Simulation summary

## clean TiN(100) vs. a-SiO₂ with 4.1 OH/nm², initial uptake of tetrakis(dimethylamido)molybdenum after the inhibitor acetylacetone (enol) (100 Pa; a full layer wherever it stays), precursor at 10 Pa
transition-state theory on r2SCAN+rVV10 (no better than guessing on published processes) results
remark: this method missed its lab check on sticking probabilities; first steps on ideal surfaces, not a film's selectivity; one patch of a glass that a learned potential made; the slab has a lower form; this approach missed its lab check on selectivity; uptake on SiO2 may be too high; uptake on TiN(100) may be too low
log10 of the uptake rate on TiN(100) over that on SiO2 (150 °C): -46.9
log10 of the uptake rate on TiN(100) over that on SiO2 (250 °C): -40.0
log10 of the uptake rate on TiN(100) over that on SiO2 (350 °C): -35.3